Simulation summary

formula; space group; case; method; remark; result
ordered Hf0.5Zr0.5O2; Pc; Ga substitutional on Hf paired with a La substitutional on Zr (Ga_Hf–La_Zr), polar orthorhombic phase, Hf and Zr in alternate (001) planes, charge -1, spin 1/2, about C1 symmetry, nucleus: O with 2 Zr at 2.04 to 2.17 Å and 1 Hf at 2.13 Å, 2.58 Å from the atom with the most spin; DFT-HSE06; this charge is never the stable one; "¹⁷O isotropic hyperfine coupling constant -7.59 MHz; uniaxial hyperfine constant b of the oxygen-17 nucleus (A∥ = a + 2b) -6.76 MHz; C_Q(¹⁷O) 1.29 MHz; nuclear quadrupole coupling asymmetry η 0.81; local spin population from Voronoi analysis 0.038 electrons; site-projected net spin of s character (PAW sphere) 0.001 electrons"
α-alumina; -; N substitutional on O paired with a Zn substitutional on Al (N_O–Zn_Al), charge -1, spin 1/2, about C1 symmetry, nucleus: O with 4 Al at 1.85 to 1.99 Å, 2.63 Å from the atom with the most spin; r2SCAN on HSE06 geometries; in a test radical the isotropic part was over 25% off the all-electron value; "¹⁷O isotropic hyperfine coupling constant -13.3 MHz; uniaxial hyperfine constant b of the oxygen-17 nucleus (A∥ = a + 2b) -6.60 MHz"
monoclinic zirconia; -; C substitutional on O paired with a Ti substitutional on Zr (C_O–Ti_Zr), charge -1, spin 1/2, on the O site with 4 Zr at a mean 2.21 Å, about C1 symmetry, nucleus: O with 3 Zr at 2.05 to 2.17 Å, 2.98 Å from the atom with the most spin; DD-PBE0 on HSE06 geometries; this charge is never the stable one; "¹⁷O isotropic hyperfine coupling constant -6.57 MHz; uniaxial hyperfine constant b of the oxygen-17 nucleus (A∥ = a + 2b) -3.40 MHz; C_Q(¹⁷O) -0.65 MHz; local spin population from Voronoi analysis 0.024 electrons"
HfO2; Pca21; Y on Hf's site, charge +1, spin 1, about C1 symmetry, nucleus: O with 3 Hf at 2.06 to 2.30 Å and 1 O at 2.32 Å, 2.81 Å from the atom with the most spin; r2SCAN on HSE06 geometries; "a lower, rearranged state exists; the defect's images may have set the spin's place; the electron may be partly the host's own; in a test radical the isotropic part was over 25% off the all-electron value"; "¹⁷O isotropic hyperfine coupling constant -29.8 MHz; uniaxial hyperfine constant b of the oxygen-17 nucleus (A∥ = a + 2b) -28.9 MHz"
beta-gallium oxide; -; Al substitutional on Ga paired with a Be substitutional on Ga (Al_Ga–Be_Ga), charge +1, spin 1, on the Ga site with 4 O at a mean 1.84 Å and the Ga site with 6 O at a mean 2.00 Å, about C1 symmetry, nucleus: O with 1 Be at 1.80 Å and 2 Ga at 2.16 to 2.18 Å, with the most spin; r2SCAN on HSE06 geometries; in a test radical the isotropic part was over 25% off the all-electron value; "¹⁷O isotropic hyperfine coupling constant -52.8 MHz; uniaxial hyperfine constant b of the oxygen-17 nucleus (A∥ = a + 2b) -60.6 MHz"
α-quartz silica; -; N substitutional on O paired with a S substitutional on O (N_O–S_O), charge 0, spin 1/2, about C1 symmetry, nucleus: O with 2 Si at 1.60 to 1.61 Å, 5.37 Å from the atom with the most spin; PBEsol on HSE06 geometries; -; "¹⁷O isotropic hyperfine coupling constant -2.27 MHz; uniaxial hyperfine constant b of the oxygen-17 nucleus (A∥ = a + 2b) -2.39 MHz; C_Q(¹⁷O) -5.06 MHz; local spin population from Voronoi analysis 0.015 electrons"
zircon-type hafnium silicate; -; F substitutional on O paired with a vacancy on the Hf sublattice (F_O–V_Hf), charge 0, spin 1/2, about C1 symmetry, nucleus: O with 1 Si at 1.69 Å and 1 Hf at 2.39 Å, with the most spin; r2SCAN on HSE06 geometries; "this charge is never the stable one; in a test radical the isotropic part was over 25% off the all-electron value"; "¹⁷O isotropic hyperfine coupling constant -89.0 MHz; uniaxial hyperfine constant b of the oxygen-17 nucleus (A∥ = a + 2b) -122 MHz"